Simulation summary

Compound, Case, Theory, Remark, Result
"a-InGaZnO4 (low density, 5.24 g/cc)", "O atom (bonded to 4 In; to 2 In and 1 Ga without the defect; 2.11 Å from the defect) at an O vacancy holding one H (charge -1; as H on metal; the missing O was bonded to 2 In and 1 Ga; nearest metals In at 1.6 Å, In at 2.0 Å, In at 2.9 Å, In at 3.5 Å and Ga at 3.5 Å)", r2SCAN, "such values missed their lab check; a learned potential made the glass; metals trap two of the electrons, and in HSE06 such forms are almost never as stable as charge +1", ¹⁷O quadrupolar coupling constant C_Q 2.72 MHz; quadrupolar asymmetry 0.51
a-InGaZnO (In:Ga:Zn = 2:1:3), "O atom (bonded to 2 In and 2 Zn at 1.94 to 2.32 Å) (the higher in coupling of 2 such), pristine, quenched model 2", r2SCAN, such values missed their lab check; a learned potential made the glass, ¹⁷O quadrupolar coupling constant C_Q -1.30 MHz; quadrupolar asymmetry 0.12
a-InGaZnO (In:Ga:Zn = 4:1:1), "O atom (bonded to 3 In and 1 Zn at 2.14 to 2.19 Å) (the higher in coupling of 2 such), pristine, quenched model 2", HSE06 on r²SCAN geometries, such values missed their lab check; a learned potential made the glass, ¹⁷O quadrupolar coupling constant C_Q 3.51 MHz
a-InGaZnO (In:Ga:Zn = 1:3:6), "O atom (bonded to 1 Ga and 3 Zn; 2.62 Å from the defect) at interstitial H (charge -1; as H on metal; nearest metals Zn at 1.6 Å, Ga at 2.4 Å, Zn at 2.8 Å, Zn at 2.9 Å and Zn at 3.0 Å)", LAK on r²SCAN geometries, "such values missed their lab check; a learned potential made the glass; usually not the lowest form at this charge; the sign means little, as η is near 1", ¹⁷O quadrupolar coupling constant C_Q -2.93 MHz
amorphous Ga2O3 (a-Ga2O3), "O atom (bonded to 3 Ga; 3.73 Å from the defect) at an O vacancy (charge +2; the missing O was bonded to 3 Ga; nearest metals Ga at 2.0 Å, Ga at 2.1 Å, Ga at 2.7 Å, Ga at 3.0 Å and Ga at 3.0 Å)", r2SCAN, such values missed their lab check; a learned potential made the glass, ¹⁷O quadrupolar coupling constant C_Q -5.46 MHz; quadrupolar asymmetry 0.88
amorphous In2O3, "O atom (bonded to 3 In; 3.32 Å from the defect) at an O vacancy (charge +2; the missing O was bonded to 4 In; nearest metals In at 2.2 Å, In at 2.3 Å, In at 2.3 Å, In at 2.7 Å and In at 3.6 Å)", r2SCAN, such values missed their lab check; a learned potential made the glass; includes a lasting rearrangement of the glass, ¹⁷O quadrupolar coupling constant C_Q 5.00 MHz; quadrupolar asymmetry 0.47
a-InGaZnO (In:Ga:Zn = 5:1:6), "O atom (bonded to 4 In; 2.71 Å from the defect) at an O vacancy holding one H (charge +1; as H on metal; the missing O was bonded to 3 In; nearest metals In at 2.1 Å, In at 2.3 Å, In at 2.6 Å, In at 2.9 Å and In at 3.3 Å)", r2SCAN, such values missed their lab check; a learned potential made the glass, ¹⁷O quadrupolar coupling constant C_Q 2.43 MHz; quadrupolar asymmetry 0.39
In-Ga-O in the amorphous phase (In:Ga at. ratio 1:1), "O atom (bonded to 1 In and 2 Ga; 1.61 Å from the defect) at interstitial H (charge -1; as a hydroxyl; nearest metals Ga at 2.4 Å, Ga at 2.5 Å, Ga at 2.5 Å, Ga at 2.8 Å and In at 2.9 Å)", HSE06 on r²SCAN geometries, "such values missed their lab check; a learned potential made the glass; it may ionize in a larger cell; metals trap two of the electrons, and in HSE06 such forms are almost never as stable as charge +1; includes a lasting rearrangement of the glass", ¹⁷O quadrupolar coupling constant C_Q 4.22 MHz
a-InGaZnO (In:Ga:Zn = 3:1:2), "O atom (bonded to 2 In, 1 Ga and 1 Zn; 3.88 Å from the defect) at interstitial H (charge +1; as a hydroxyl; nearest metals In at 2.4 Å, In at 2.6 Å, In at 2.8 Å, In at 2.9 Å and In at 3.4 Å)", LAK on r²SCAN geometries, such values missed their lab check; a learned potential made the glass, ¹⁷O quadrupolar coupling constant C_Q 2.42 MHz
amorphous In-Ga-Zn oxide (In:Ga:Zn = 1:3:2), "O atom (bonded to 1 In, 1 Ga and 1 Zn; 2.89 Å from the defect) at interstitial H (charge +1; as a hydroxyl; nearest metals Zn at 2.5 Å, In at 2.5 Å, Ga at 2.5 Å, Zn at 2.6 Å and In at 2.7 Å)", r2SCAN, such values missed their lab check; a learned potential made the glass, ¹⁷O quadrupolar coupling constant C_Q 5.51 MHz; quadrupolar asymmetry 0.41
In-Ga-O in the amorphous phase (In:Ga at. ratio 3:1), "O atom (bonded to 3 In at 2.07 to 2.11 Å), pristine, quenched model 4", HSE06 on r²SCAN geometries, such values missed their lab check; a learned potential made the glass, ¹⁷O quadrupolar coupling constant C_Q 5.65 MHz
a-InGaZnO (In:Ga:Zn = 2:3:1), "O atom (bonded to 2 Ga and 1 Zn; 3.41 Å from the defect) at an O vacancy (charge +2; the missing O was bonded to 1 In, 2 Ga and 1 Zn; nearest metals Ga at 1.9 Å, Ga at 2.2 Å, Zn at 2.3 Å, In at 2.7 Å and Ga at 3.0 Å)", r2SCAN, such values missed their lab check; a learned potential made the glass, ¹⁷O quadrupolar coupling constant C_Q 4.63 MHz; quadrupolar asymmetry 0.84
a-InGaZnO (In:Ga:Zn = 2:1:1), "O atom (bonded to 2 In and 1 Ga; 3.09 Å from the defect) at an O vacancy (charge +2; the missing O was bonded to 2 In and 2 Ga; nearest metals In at 2.2 Å, In at 2.5 Å, Ga at 2.5 Å, Ga at 2.6 Å and In at 3.0 Å)", LAK on r²SCAN geometries, such values missed their lab check; a learned potential made the glass; includes a lasting rearrangement of the glass, ¹⁷O quadrupolar coupling constant C_Q 5.32 MHz
a-InGaZnO (In:Ga:Zn = 4:2:3), "O atom (bonded to 1 In, 1 Ga and 1 Zn; to 2 In, 1 Ga and 1 Zn without the defect; 3.26 Å from the defect) at an O vacancy holding two H (charge 0; as two H on metals; the missing O was bonded to 4 In; nearest metals In at 2.1 Å, In at 2.2 Å, In at 2.6 Å, In at 2.6 Å and In at 3.3 Å)", LAK on r²SCAN geometries, such values missed their lab check; a learned potential made the glass, ¹⁷O quadrupolar coupling constant C_Q 3.46 MHz
In-Ga-O in the amorphous phase (In:Ga at. ratio 1:5), "O atom (bonded to 1 In and 2 Ga; 3.34 Å from the defect) at an O vacancy (charge +2; the missing O was bonded to 3 Ga; nearest metals Ga at 2.1 Å, Ga at 2.6 Å, Ga at 2.7 Å, Ga at 3.1 Å and Ga at 3.4 Å)", HSE06 on r²SCAN geometries, such values missed their lab check; a learned potential made the glass; includes a lasting rearrangement of the glass, ¹⁷O quadrupolar coupling constant C_Q 5.00 MHz